DFT results

VPt5Ni6 in Immm, (001) surface, 11.3 Å film; HISS; work function: 5.10 eV
BeTlBr3 in C2/m, (001) surface, 16.3 Å film; DFT-HSE06; calculated band gap: 4.66 eV
CoAl5 in P-3m1, no. 164, (10-10) facet, d_slab = 9.7 Å; v2-sregTM; work function: 4.19 eV
CuGa3As2Se2 in P-4m2, no. 115, substitutional S impurity at the As site, 1 out of 8; DFT-HSE06; substitution energy: 0.75 eV
Hf5Si4 in P63/mcm; DFT-PBEsol; density of states within about 0.4 eV of the Fermi level: 0.443 states/eV per atom; shear modulus (Hill average): 98.84 GPa; Young's modulus (Hill average): 243.1 GPa; elastic constant C11: 291.7 GPa; elastic constant C12: 85.40 GPa; elastic constant C13: 78.86 GPa
Co3PtCu3 in R3m, no. 160, (11-20) facet, d_slab = 6.4 Å; vdW-DF2; magnetic moment: 0.77 μB/atom
Lu2Pt in Pnma, no. 62; CHGNet 0.3.0 (machine-learned potential) (remark: doubtful: it relaxed to a cell whose proportions differ from the given one's by over 8%); volume: 23.4 Å³/atom
LaTi2Ga4 in I4/mmm, no. 139, (100) facet, d_slab = 3.4 Å; DFT-HSE06; calculated band gap: 0.00 eV
Ta2Al3 in Fdd2, no. 43, (100) facet, d_slab = 9.1 Å; EAM (force field); surface energy: 0.87 J/m2
SrAuCuSi2 in I-4m2, no. 119; DFT-HSE06; density of states within about 0.4 eV of the Fermi level: 0.259 states/eV per atom
Pb3TiO5 in P21, no. 4, substitutional Ag impurity at the Pb site (site 2 of 3), 16.7% Ag doping; HSE06+SOC; calculated widest gap near the Fermi level: 1.451 eV; calculated gap between filled and empty levels: 1.451 eV; net spin moment of the cell: 0.990 μB; largest spin moment on one atom: 0.458 μB; largest orbital moment on one atom, in size: 0.042 μB
EuCdSn in P63mc, no. 186; DFT-PBEsol; spin polarisation near the Fermi level: 94.58 %; largest spin moment on one atom: 6.861 μB